DFT results

We ran r²SCAN+rVV10 on CsHgI2F in P21/m and found that its average Bader volume per Cs atom is 38.1 Å^3, its average Bader volume per Hg atom is 24.1 Å^3, its average Bader volume per I atom is 49.0 Å^3 and its average Bader volume per F atom is 17.1 Å^3.
When Br6 Mg1 Mn1 Tl2 in P2_1/c is calculated with r²SCAN+U+rVV10, the average Bader volume per Tl atom is 30.7 Å^3, the average Bader volume per Mg atom is 6.0 Å^3, the average Bader volume per Mn atom is 12.2 Å^3 and the average Bader volume per Br atom is 34.5 Å^3.
When Ag1 Sr4 Zn1 in P4/mmm is calculated with r2SCAN meta-GGA, the average Bader volume per Sr atom is 31.2 Å^3, the average Bader volume per Ag atom is 50.0 Å^3 and the average Bader volume per Zn atom is 50.9 Å^3.
We ran r2SCAN meta-GGA on TaW7 in R-3m and found that its average Bader volume per Ta atom is 14.1 Å^3 and its average Bader volume per W atom is 16.4 Å^3.